Calculated properties

formula; case; functional; d(N_ads–Rh_surf), shortest [Å]
atomic N coadsorbed with 4.0 preadsorbed C atoms per nm² on Rh(111); A = 1.01 nm²; rev-vdW-DF2; 1.91